DFT results

crystal  space group  method  formation enthalpy [eV per atom]
monoclinic Bi2Fe3O9Sb  C2/m  PBE+U  -1.67
β-NiZn  Pm-3m  WC  -0.31